{"formula": "AlRe₄Ta₃(1 0 0)", "sg": "I4/mmm", "xc": "DFT-r2SCAN", "work function [eV]": 4.84}
{"formula": "stannic oxide (SnO₂)", "sg": "P2₁/c", "experimental value": "SnO2 (rutile, P42/mnm): formation enthalpy -138.8 kcal/mol", "xc": "DFT-HSE06", "formation energy per atom [eV per atom]": -1.67}
{"formula": "InMg₁₃Se₇Te₇(10-17)", "sg": "R3", "xc": "DFT-r2SCAN", "E_surf [J m-2]": 0.51}
{"formula": "Mo₂O₆W", "sg": "P4₂/mnm", "xc": "r²SCAN+U+rVV10", "magnetization M [μB per atom]": 0.00}
{"formula": "N₄Ti₅", "sg": "P-1", "case": "Cu as a dilute alloying solute", "xc": "DFT-r2SCAN", "dissolution energy of copper [eV]": 2.82, "solution energy of Cu at the solubility limit [eV]": 2.85, "ΔV per Cu atom [Å^3]": -0.6, "heat of solution at saturation minus that from the element [eV]": 0.02}
{"formula": "AlH₆Y", "sg": "R-3m", "xc": "DFT-r2SCAN", "V/N [A^3/atom]": 8.4}
{"formula": "NaMo3Se3", "sg": "P63/m", "xc": "HSEsol", "V/N [A^3/atom]": 20.6}
{"formula": "Ag₁₆Ge₈Mg₇PbSe₃₂(1 0 1)", "sg": "P1", "xc": "DFT-r2SCAN", "remark": "may be polar", "E_surf [J m-2]": 0.40}
{"formula": "Mo₄Re₃Si₂₂W₄", "sg": "C2/m", "xc": "DFT-r2SCAN", "formation energy per atom [eV per atom]": -0.35}
{"formula": "Ba₈O₁₅", "sg": "C2/m", "xc": "DD-RSH-CAM with spin-orbit coupling", "theoretical DD-RSH-CAM minimum direct gap minus fundamental gap [eV]": 0.00}
{"formula": "F₆Ga₁₆O₂₄Te", "sg": "P-3", "xc": "r²SCAN+rVV10", "density [g/cc]": 6.08, "formation energy with respect to competing phases [meV per atom]": 44, "cohesion energy [eV per atom]": 4.78}
{"formula": "Zr2Mo2C3", "sg": "C2/m", "case": "(001) surface", "xc": "DFT-r2SCAN", "E_surf [J m-2]": 2.26}
{"formula": "YHfRe4", "sg": "P63mc", "case": "(10-10) surface", "xc": "DFT-r2SCAN", "work function [eV]": 3.52}
{"formula": "B2 HfRu", "sg": "Pm-3m", "xc": "DFT-r2SCAN", "shear modulus of elasticity [GPa]": 109, "E-modulus [GPa]": 278}
{"formula": "MgHgS2", "sg": "R-3m", "xc": "DFT-r2SCAN", "formation energy per atom [eV per atom]": -0.89}
{"formula": "Al₂Ca₃Hf₇Te₅Y₂", "sg": "I4/mmm", "xc": "DFT-PBEsol", "density [g/cc]": 7.95, "formation energy with respect to competing phases [meV per atom]": 31, "Fermi-level density of states [per eV per atom]": 0.48}